Computed values

## low-density a-InGaZnO4 model with ρ = 5.53 g·cm⁻³, O atom (bonded to 1 In, 2 Ga and 1 Zn; to 1 In, 1 Ga and 1 Zn without the defect; 2.29 Å from the defect) at interstitial H (charge -1; as a hydroxyl; nearest metals Ga at 2.4 Å, Zn at 2.5 Å, Ga at 2.7 Å, In at 2.9 Å and Zn at 3.0 Å)
DFT (r2SCAN) results
remark: such values missed their lab check; a learned potential made the glass; metals trap two of the electrons, and in HSE06 such forms are almost never as stable as charge +1; includes a lasting rearrangement of the glass
electric quadrupole coupling constant C_Q of the O-17 nucleus: -4.26 MHz
asymmetry η_Q of the quadrupole coupling tensor: 0.57